r2SCAN gives Ag2PtF6 (R-3) (+0.75% shear strain between [1-100] and [0001]) a mean distance to the nearest neighbour of 2.056 Å, a shortest distance from Ag to its first shell of neighbours of 2.436 Å and a longest distance from Ag to its first shell of neighbours of 2.635 Å. r2SCAN predicts that Si₃Ge₇ (No. 160) (+2% biaxial strain in (0001), no Poisson relaxation) has a mean distance to the nearest neighbour of 2.438 Å, a shortest distance from Ge to its first shell of neighbours of 2.411 Å and a longest distance from Ge to its first shell of neighbours of 2.473 Å. r2SCAN predicts that GaBNP (Pmc21) (-3.6% uniaxial strain along [100], other dimensions held) has a mean distance to the nearest neighbour of 1.781 Å, a shortest distance from B to its first shell of neighbours of 1.601 Å and a longest distance from B to its first shell of neighbours of 1.665 Å. HSE06 predicts that LaBrClI (Pm) (+2.25% shear strain between [100] and [010]) has a mean distance to the nearest neighbour of 3.068 Å, a shortest distance from La to its first shell of neighbours of 2.916 Å and a longest distance from La to its first shell of neighbours of 3.540 Å.